Compound	Symmetry	Functional	Remark	Magnetization M [μB per atom]
CdFe$_{3}$S$_{4}$	P$\bar{4}$3m, #215	r²SCAN	the magnetic order is undecided	0.00